Computed values

PBE+D3(BJ) run on In₂TeP (Imma, No. 74), at 6 GPa finished: mean atomic volume = 22.9 Å^3/atom
optB88-vdW run on Ru5Pt3 (P-6m2), +0.8% biaxial strain in the (0001) plane finished: theoretical band gap = 0.00 eV